First-principles data

Crystal & Space group & Case & Method & Electron mobility along the highest-mobility axis (full matrix elements) [cm²/(V s)] & μ$_{n}$ in the basal plane of a hexagonal, trigonal or tetragonal structure [cm²/(V s)] & Electron mobility along [001] (tetragonal) or [0001] (trigonal or hexagonal) [cm²/(V s)] & Electron mobility weighted by the density-of-states effective mass to the power 3/2 [cm²/(V s)] & Electron transport lifetime τ$_{tr}$ [fs] & Magnitude of the Seebeck coefficient at an electron concentration of 10¹⁸ cm⁻³ in that model [uV/K] \\
\hline
rhombohedral SmTlSe$_{2}$ & R$\bar{3}$m & carriers: both & PBEsol, with HSE06's band energies & 25 & 25 & 15 & 85 & 11 & 590 \\